Computed values

Formula, Symmetry, System, Functional, Remark, Result
CuAl2 (copper dialuminide), I4/mcm, "free-standing 1.72 nm diameter [001] nanowire, 78 atoms/cell, cell formula Al52Cu26, 300 K, I ∥ wire axis", PBEsol on rescaled r2SCAN geometries, not checked against measurements, ratio to the bulk's conductivity (at the same constant relaxation time) 0.160
a Ga vacancy near the interface of Al2O3 on As-terminated In0.5Ga0.5As(001), -, "5.4 Å into the In0.5Ga0.5As from interface 1, the upper As-terminated (001) face of In0.5Ga0.5As against Al2O3, at a site bonded to 4 As", HSE06 hybrid DFT, one site in one model; one charge is only metastable; the defect moves or rebonds away from this site; this method missed its lab check; includes rebonding, mass-weighted displacement ΔQ between the charge states (+3/+1) 17.6 amu^½ Å